DFT results

r²SCAN run on rhombohedral perovskite mercury titanate (R3c, #161) finished: volume = 11.5 A^3/atom
r²SCAN run on ytterbium ruthenium phosphide (YbRu2P2) (I4/mmm, #139) finished: volume = 15.6 A^3/atom